Formula; Space group; System; Functional; Result
Ta2Hf2C3; C2/m, monoclinic; (100) surface, top layer half a plane of C, then Hf; r²SCAN; tensile surface stress averaged over directions 1.3 N/m
Zn2Si2As3P; C2; Si on Zn's site; r²SCAN with HSE06 band edges; "zero phonon line (hole capture at charge +1) 1.14 eV; relaxation energy (hole capture at charge +1) 0.31 eV; mean phonon energy (hole capture at charge +1) 31 meV; lower bound on the Huang Rhys factor (hole capture at charge +1) 9.9; classical barrier to nonradiative capture (hole capture at charge +1) 0.55 eV; emission peak if radiative (hole capture at charge +1) 0.83 eV"
BiB2O4F; P3_2, trigonal; N_O defect, 3a site, fractional coordinates 0.15, 0.35, 0.6, growth limit where the defect forms most readily; r²SCAN with HSE06 band edges; formation energy with Fermi level in mid gap 1.97 eV
double perovskite barium manganese tungstate; -; (100) surface, top layer half a plane of Ba, then O; r²SCAN+U; surface energy 1.17 J/m²